First-principles data

DD-RSH-CAM predicts that a Se-on-O substitution (site 3 of 4) in La$_{3}$AlO$_{6}$ [Cmc2$_{1}$] (1 in 24) has a calculated largest gap near E$_{F}$ of 6.148 eV and a calculated ε(lowest unoccupied) − ε(highest occupied) of 6.148 eV.
DFT-HSE06 gives a Mn-on-Fe substitution in SrLaFeSnO$_{6}$ [Pc] (1 in 4) (remark: not the ground state; doubtful) a calculated largest gap near E$_{F}$ of 2.421 eV.